First-principles data

Compound & Space group & Functional & Real part of the relative permittivity at 633 nm & Dielectric loss factor ε″ at 633 nm wavelength \\
\hline
Ba$_{2}$MgZn$_{4}$Ge$_{3}$ & P-4m2 & r²SCAN & 4.4 & 20 \\
SrAuSi & P213 & r²SCAN & 0.60 & 13 \\
TiPd$_{6}$Hg & P4/mmm & r²SCAN & 3.6 & 42 \\
Na$_{2}$MgPdH$_{6}$ & P4/mmm & r²SCAN & -1.7 & 0.96 \\
Pd$_{6}$PtAu$_{5}$ & Cmmm & r²SCAN & -10 & 17 \\
ZrTa$_{4}$Nb & P-3m1 & r²SCAN & -6.9 & 6.7 \\
SrAuAl & P-6m2 & r²SCAN & -12 & 9.4 \\
PdRhSe3 & R-3 & r²SCAN & 0.35 & 21 \\
FeNi$_{2}$Rh$_{5}$ & I4/mmm & r²SCAN & -23 & 33 \\
Zr$_{4}$C$_{3}$ & C2/m & r²SCAN & 5.7 & 14 \\
TiWAs$_{4}$ & Cm & r²SCAN & 19 & 23 \\
Hf4CuGa & P4/mcc & r²SCAN & -2.8 & 15 \\
La$_{4}$Pd$_{2}$Sn$_{5}$ & C2/m & r²SCAN & 2.6 & 21 \\
La$_{4}$RuIn$_{12}$ & Im-3m & r²SCAN & -4.0 & 25 \\
TaAg$_{2}$Au$_{8}$ & Immm & r²SCAN & -2.3 & 28 \\
TaVB$_{4}$ & Immm & r²SCAN & -15 & 18 \\